## vanadium(100)/aluminum nitride (10-10) contact
r²SCAN+rVV10 with HSE06 band edges results
remark: this method failed a lab check: a barrier's change between two metals on one substrate
barrier height Φ_Bn: 1.73 eV
barrier height Φ_Bp: 3.91 eV

## Mg on InP(110)
r²SCAN with HSE06 band edges results
remark: this method failed a lab check: a barrier's change between two contacts on one III–V crystal; this method failed a lab check: a barrier's change between two nitrides or other such compounds on Si or Ge
barrier height Φ_Bn: 0.0296 eV
barrier height Φ_Bp: 1.31 eV

## Fm-3m TiC(100) on Fm-3m Li3Sb(100)
r²SCAN+rVV10 with HSE06 band edges results
remark: this method failed a lab check: a barrier's change between two metals on one substrate
barrier height Φ_Bn: 1.05 eV
barrier height Φ_Bp: -0.0183 eV

## gold(001)/rhombohedral oxyfluoride-structured yttrium oxyfluoride (0001) interface
r²SCAN+rVV10 with HSE06 band edges results
barrier height Φ_Bn: 3.99 eV

## Co2MnSi(110)/La3TaO7(001) contact
r²SCAN+rVV10 with HSE06 band edges results
remark: this method failed a lab check: a barrier's change between two metals on one substrate
barrier height Φ_Bn: 1.74 eV
barrier height Φ_Bp: 3.19 eV

## BaNb4O6(001)/strontium hafnate (010) contact
r²SCAN+rVV10 with HSE06 band edges results
remark: this method failed a lab check: a barrier's change between two metals on one substrate
barrier height Φ_Bn: 2.13 eV
barrier height Φ_Bp: 3.61 eV

## aluminum(100)/tungsten trioxide (001) contact
r²SCAN+rVV10 with HSE06 band edges results
remark: this method failed a lab check: a barrier's change between two metals on one substrate
barrier height Φ_Bn: -0.856 eV
barrier height Φ_Bp: 2.52 eV

## Er on CdZnTe2(001)
r²SCAN with HSE06 band edges results
remark: this method failed a lab check: a barrier's change between two contacts on one III–V crystal; this method failed a lab check: a barrier's change between two nitrides or other such compounds on Si or Ge; 4f levels left out
barrier height Φ_Bn: 0.275 eV
barrier height Φ_Bp: 1.20 eV

## Pd(001) on Al2O3(100) (β-gallia structure)
r²SCAN+rVV10 with HSE06 band edges results
barrier height Φ_Bn: 3.11 eV

## PtSi on CdSe(10-10)
r²SCAN with HSE06 band edges results
remark: this method failed a lab check: a barrier's change between two contacts on one III–V crystal; this method failed a lab check: a barrier's change between two nitrides or other such compounds on Si or Ge
barrier height Φ_Bn: 0.257 eV
barrier height Φ_Bp: 1.16 eV

## monolayer α-In2Se3 (tetrahedral In down) on VS2
r²SCAN+rVV10 with HSE06 band edges results
remark: this method failed a lab check: a barrier's change between two contacts, against spectra
barrier height Φ_Bn: 1.29 eV
barrier height Φ_Bp: 0.246 eV

## platinum digermanide (110)/boron subphosphide (10-11) contact
r²SCAN+rVV10 with HSE06 band edges results
remark: this method failed a lab check: a barrier's change between two metals on one substrate
barrier height Φ_Bn: 1.84 eV
barrier height Φ_Bp: 1.37 eV

## vanadium nitride (100)/silver indium telluride (001) contact
r²SCAN+rVV10 with HSE06 band edges results
remark: this method failed a lab check: a barrier's change between two metals on one substrate
barrier height Φ_Bn: 0.731 eV
barrier height Φ_Bp: 0.0653 eV

## Pm-3m PrCd(110) on P-4m2 Ga2AsP(100) [zincblende (110)]
r²SCAN+rVV10 with HSE06 band edges results
remark: this method failed a lab check: a barrier's change between two metals on one substrate; 4f levels left out
barrier height Φ_Bn: 0.829 eV
barrier height Φ_Bp: 0.931 eV

## La(001) on CaF2(110) (fluorite structure)
r²SCAN+rVV10 with HSE06 band edges results
barrier height Φ_Bn: 2.03 eV

## tantalum nitride (10-10) [P-62m]/zinc gallate (111) contact
r²SCAN+rVV10 with HSE06 band edges results
remark: this method failed a lab check: a barrier's change between two metals on one substrate
barrier height Φ_Bn: 0.316 eV
barrier height Φ_Bp: 4.10 eV

## TiW(110) [bcc (110)]/yttrium scandate (100) contact
r²SCAN+rVV10 with HSE06 band edges results
remark: this method failed a lab check: a barrier's change between two metals on one substrate
barrier height Φ_Bn: 1.78 eV
barrier height Φ_Bp: 4.52 eV

## titanium(0001)/lithium hydroxide (001) contact
r²SCAN+rVV10 with HSE06 band edges results
remark: this method failed a lab check: a barrier's change between two metals on one substrate
barrier height Φ_Bn: 1.59 eV
barrier height Φ_Bp: 4.60 eV

## Pm-3m SrMg(110) on P63mc AlN(10-10)
r²SCAN+rVV10 with HSE06 band edges results
remark: this method failed a lab check: a barrier's change between two metals on one substrate
barrier height Φ_Bn: 2.61 eV
barrier height Φ_Bp: 3.03 eV

## cobalt monosilicide/zinc sulfide (110)
r²SCAN with HSE06 band edges results
remark: this method failed a lab check: a barrier's change between two contacts on one III–V crystal; this method failed a lab check: a barrier's change between two nitrides or other such compounds on Si or Ge
barrier height Φ_Bn: 1.41 eV
barrier height Φ_Bp: 1.95 eV

## CoGa(110)/lithium fluoride (100) contact
r²SCAN+rVV10 with HSE06 band edges results
remark: this method failed a lab check: a barrier's change between two metals on one substrate
barrier height Φ_Bn: 6.89 eV
barrier height Φ_Bp: 4.96 eV

## tin(100)/cubic carbon(111) contact
r²SCAN+rVV10 with HSE06 band edges results
remark: this method failed a lab check: a barrier's change between two metals on one substrate
barrier height Φ_Bn: 4.13 eV
barrier height Φ_Bp: 1.18 eV

## Ni(001) on Nb2O5(110) (B-type pentoxide structure)
r²SCAN+rVV10 with HSE06 band edges results
barrier height Φ_Bn: 0.709 eV

## Hf3Al3C5(0001)/calcium sulfide (100) contact, lattice match 2
r²SCAN+rVV10 with HSE06 band edges results
remark: this method failed a lab check: a barrier's change between two metals on one substrate
barrier height Φ_Bn: 0.242 eV
barrier height Φ_Bp: 3.15 eV